Calculated properties

[r2SCAN] Y5Ir2O12 (C2/m), (11-2) face, outermost layer O, subsurface IrO4: moment within spheres of topmost atoms (Ir) = 0.72 μB
[r2SCAN] Ca3Ga4Ge2 (C2/m), (001) surface, ending in Ga over Ca: tensile surface stress averaged over directions = 1.0 N/m
[r2SCAN] rutile IrO2, isolated Ru impurity (remark: it replaces Ir): heat of solution at saturation = -0.01 eV, change of volume = -0.8 Å³ per solute atom
[r2SCAN with HSE06 band edges] Zn3TeS2 (Cc), substitutional N impurity at the S site, 4a site at x = 0.4, y = 0.26, z = 0.64, growth conditions giving the lowest defect formation energy: formation energy with Fermi level in mid gap = 1.35 eV
[r2SCAN with HSE06 band edges] KCu4AsS4 (P21), S self-interstitial (remark: further charges may be stable): transition level above valence band (0/-2) = 1.51 eV, transition level below conduction band (0/-2) = 0.74 eV
[HSE06] NaSmSe2 (R-3m), Sm-site vacancy (remark: further charges may be stable; 4f levels left out): transition level above valence band (+3/+1) = 0.40 eV, transition level below conduction band (+3/+1) = 2.14 eV, transition level above valence band (+1/-1) = 0.93 eV, transition level below conduction band (+1/-1) = 1.61 eV, transition level above valence band (-1/-3) = 1.09 eV, transition level below conduction band (-1/-3) = 1.45 eV
[r2SCAN] sinoite (Si2N2O), substitutional B impurity at the Si site complexed with an O-on-N antisite defect: lowest energy found relative to the nearest pair (charge 0, 3.21 Å apart) = 1.24 eV, lowest energy found relative to the nearest pair (charge 0, 3.23 Å apart) = 1.23 eV, lowest energy found relative to the nearest pair (charge 0, 3.47 Å apart) = 1.26 eV, lowest energy found relative to the nearest pair (charge 0, 3.89 Å apart) = 1.39 eV, lowest energy found relative to the nearest pair (charge 0, 3.9 Å apart) = 1.34 eV
[r2SCAN+U+rVV10] theophrastite (Ni(OH)2), (01-13) face, outermost layer 0.5 H (out of NiH2), subsurface half a layer of O, Ni0.5H0.5 (out of NiH2), half a layer of O, half a layer of O, Ni0.5H1.5 (out of NiH2), half a layer of O, O, NiH1.5 (out of NiH2) and O: surface energy = 0.63 J/m²
[r2SCAN] MgTa2N4 (Cmcm), (130) face, outermost layer N, subsurface Mg: tensile surface stress averaged over directions = 4.0 N/m
[r2SCAN] Li2CuW2O8 (P-1), (12-2) face, outermost layer O (out of LiO4), subsurface LiO4, CuW2, LiO3 (out of LiO4) and LiO4: surface energy = 0.92 J/m²
[HSE06] InAsS3 (Cmc21), substitutional Se impurity at the As site (remark: further charges may be stable): transition level above valence band (+1/-1) = 0.63 eV, transition level below conduction band (+1/-1) = 0.87 eV
[r2SCAN with HSE06 band edges] MgTa2O6 (Pbcn), substitutional Ce impurity at the Mg site, at the allowed chemical potentials that minimize its formation energy: formation energy with Fermi level in mid gap = -0.63 eV
[r2SCAN] Tb3MnB7 (Cmcm), (100) face, outermost layer Tb3MnB7, subsurface Tb3MnB7: tensile surface stress averaged over directions = 2.6 N/m
[r2SCAN+rVV10 with HSE06 band edges] AgAuTeSe3 (P21/m), Se vacancy, site 2e at 0.4 0.25 0.35, in the growth that favours it most (remark: further charges may be stable): formation energy with Fermi level in mid gap = 1.37 eV
[r2SCAN with HSE06 band edges] Lu2Ti4O11 (C2/c), interstitial Ti (remark: further charges may be stable): zero phonon line (hole capture at charge +3) = 3.37 eV, relaxation energy (hole capture at charge +3) = 1.20 eV, emission peak if radiative (hole capture at charge +3) = 2.17 eV, emission width at 300 K (hole capture at charge +3) = 0.77 eV
[r2SCAN] Sr3YMg4 (P4/mmm), (101) surface, ending in half a plane of Y over Mg: work function = 2.91 eV